Simulation summary

Formula	Space group	Case	Method	First inflection of the C K edge with a whole hole [eV]	First peak of the C K edge with a whole hole [eV]	Cross-section at the first peak of the C K edge with a whole hole [Mb]	Tallest peak of the C K edge with a whole hole [eV]
CH2O2F2·HF	P-1	element: C, hole: whole	r2SCAN, with a whole hole	294.7	295.2	15.563	295.2